a-InGaZnO<sub>4</sub>, O atom (bonded to 2 In and 1 Zn at 1.91 to 2.06 Å), defect-free, quenched sample 1
functional: r2SCAN with semicore states
remark: such values missed their lab check; a learned potential made the glass
quadrupole coupling C_Q of ¹⁷O: 6.14 MHz